Crystal; Symmetry; Case; Method; Holes' deformation potential [eV]
TiHgCu2Te4; P-42m; temperature: 600, bands: hse06, carriers: holes, doping: 19; strained cells' levels (r2SCAN, without spin-orbit coupling); 1.7
Sc3Cu2AgSe6; P31m; temperature: 900, bands: hse06, carriers: holes, doping: 19; strained cells' levels (r2SCAN, without spin-orbit coupling); 1.5
ZrIBr; Pnnm; temperature: 900, bands: hse06, carriers: holes, doping: 19; strained cells' levels (r2SCAN, without spin-orbit coupling); 0.6
RbGaSb4; Pnma; temperature: 300, bands: hse06, carriers: holes, doping: 19; strained cells' levels (r2SCAN, without spin-orbit coupling); 2.2